Calculated properties

When ScMgSe2I (I-4m2) is calculated with GW (G0W0 from PBE), the computed band gap is 3.17 eV.

When half-Heusler MgAuSn (F-43m) (+1.2% uniaxial strain along [110]) is calculated with PBE+D3, the computed band gap is 0.00 eV.